{"formula": "monoclinic tungstia", "sg": "#14", "case": "uniaxially strained by -3% along [100], zero transverse strain", "xc": "HSE06", "calculated band gap [eV]": 3.17, "experimental value": "unstrained WO3 (P21/c): band gap = 2.7 eV (indirect)"}
{"formula": "trigonal AlInWO6", "sg": "#149", "case": "(10-10)-plane biaxial strain: -1%", "xc": "r²SCAN+D3(BJ)", "mean electronic relative permittivity": 5.223, "long-wavelength refractive index (mean over directions)": 2.285}